EAM (force field) gives the (11-20) face of Ti2Co3Al3 in No. 160 (4.1 Å film) a surface energy of 1.5 J/m². PET-OMat-S (machine-learned potential) gives the (11-20) surface of Al2AsSb in P3m1 (6.3 Å film) a surface energy of 0.5 J/m². DFT (PBE) predicts that the (001) face of rock-salt TiC in No. 225 (8.6 Å film) has a surface energy of 1.7 J/m². In experiments on TiC (Fm-3m), the mean surface energy is 1.19 J/m² (face). r2SCAN meta-GGA gives the (10-10) face of Zr2AlN MAX phase (8.5 Å film) (remark: doubtful: it includes the strain energy of another functional's geometry) a surface energy of 2.3 J/m². DFT (PBEsol) predicts that the (110) face of antifluorite Li2Te (11.5 Å film) has a surface energy of 0.4 J/m². PET-OMat-S (machine-learned potential) predicts that the (110) face of AlSb in No. 216 (6.5 Å film) has a surface energy of 0.6 J/m². DFT (PBE) predicts that the (010) surface of PdAuSn8 in C222 (5.9 Å film) has a surface energy of 0.3 J/m². DFT (PBEsol) predicts that the (11-20) face of wurtzite CdS in No. 186 (10.3 Å film) has a surface energy of 0.4 J/m². DFT (PBEsol) gives the (100) face of beta-InGaO3 (12.7 Å film) a surface energy of 0.5 J/m². DFT (PBEsol) predicts that the (010) face of ordered Hf0.5Ti0.5Si in No. 26 (15.4 Å film) (remark: doubtful: it includes the strain energy of another functional's geometry) has a surface energy of 2.6 J/m². WC predicts that the (110) surface of rock-salt SnSe in Fm-3m (18.9 Å film) (remark: doubtful: it includes the strain energy of another functional's geometry) has a surface energy of 0.4 J/m². BLYP gives the (010) face of Zr3WRu2Si3 in No. 38 (17.8 Å film) (remark: doubtful: it includes the strain energy of another functional's geometry) a surface energy of 2.0 J/m². DFT (PBEsol) gives the (100) face of CoNi2Si6 in No. 139 (7.6 Å film) (remark: doubtful: it includes the strain energy of another functional's geometry) a surface energy of 1.7 J/m². MACE-MPA-0 (machine-learned potential) gives the (100) surface of orthorhombic PtSi in Pnma (8.5 Å film) a surface energy of 1.5 J/m². PET-OMat-S (machine-learned potential) gives the (101) face of HfWO4 in No. 123 (5.7 Å film) a surface energy of 1.0 J/m². DFT (PBEsol) predicts that the (110) face of Cu4OSe in No. 215 (9.9 Å film) has a surface energy of 0.2 J/m². SevenNet-0 (machine-learned potential) gives the (11-20) face of W2MoTaN4 in No. 156 (4.3 Å film) a surface energy of 1.7 J/m². MACE-MPA-0 (machine-learned potential) predicts that the (110) face of Fe2PtNi3 in No. 123 (7.3 Å film) has a surface energy of 2.2 J/m². DFT (PBE) predicts that the (001) face of rock-salt NbC in No. 225 (9.0 Å film) has a surface energy of 1.4 J/m². In experiments on NbC (Fm-3m), the mean surface energy is 2.35 J/m². PET-MAD-S 1.6 (machine-learned potential) gives the (110) surface of HfSiO4 in I41/amd (9.4 Å film) a surface energy of 1.5 J/m². RPBE gives the (11-20) face of Ga3As2Sb in No. 156 (6.2 Å film) a surface energy of 0.4 J/m². DFT (PBEsol) gives the (001) face of TaW2 in No. 69 (20.2 Å film) a surface energy of 3.5 J/m². PBE+D3 predicts that the (11-20) face of GaAl4P2Sb3 in No. 160 (8.3 Å film) (remark: doubtful: it includes the strain energy of another functional's geometry) has a surface energy of 0.7 J/m². optB88-vdW predicts that the (11-20) face of Al3PAs2 in No. 156 (4.0 Å film) (remark: doubtful: it includes the strain energy of another functional's geometry) has a surface energy of 0.8 J/m².